crystal  symmetry  functional  result
La8IrPt5  I-4  r²SCAN  mean atomic volume 27.2 A^3/atom
Zn$_2$O$_2$F$_4$  C2/m, #12  r²SCAN+rVV10  theoretical band gap E$_g$ 2.76 eV
V$_6$CuO$_{15}$  P$\bar{1}$, #2  r²SCAN+U  Cu-3d N(E$_F$) per eV per Cu atom 2.25; V-3d N(E$_F$) per eV per V atom 0.26; O-2p N(E$_F$) per eV per O atom 0.044
AgSc$_2$S  Cmcm, #63  r²SCAN  unscreened Drude plasma frequency ħω_p 3.51 eV; lowest principal unscreened plasma frequency 1.89 eV; lowest plasmon energy ħω_pl 11.65 eV; −ε$_1$/ε$_2$ at 633 nm 0.78; solar absorptance of an opaque sample 43 %; fraction of daylight transmitted by a 10-nm-thick film 48 %
Ti$_2$LaCa$_2$O$_7$  I4/mmm, #139  r²SCAN+U  Drude plasma energy ħΩ_p 1.60 eV; Fermi velocity v$_F$ (rms) 3.85 ×10⁵ m/s; ρλ 73.8 ×10⁻¹⁶ Ω m²; plasma frequency along the direction where it is lowest 0.01 eV; Drude plasma energy (maximum over directions) 1.97 eV; resistivity × MFP along the best axis 49.2 ×10⁻¹⁶ Ω m²
PdAu2  R-3m  r²SCAN  Pd 4d PDOS per atom integrated over occupied states 9.4; centre of gravity of the occupied Pd 4d states with respect to the Fermi energy -2.08 eV; Au 5d PDOS per atom integrated over occupied states 9.8; centre of gravity of the occupied Au 5d states with respect to the Fermi energy -4.16 eV
Ga$_6$Pt$_8$Rh  R$\bar{3}$, #148  r²SCAN  nearest-neighbour bond length d(Pt–Ga) 2.51 Å; nearest-neighbour bond length d(Rh–Ga) 2.57 Å
CaAlH5  P21/c  r²SCAN  C$_{11}$ 99.6 GPa; C$_{12}$ 20.9 GPa; C$_{13}$ 35.2 GPa; C$_{22}$ 86.5 GPa; C$_{23}$ 15.5 GPa; C$_{33}$ 105 GPa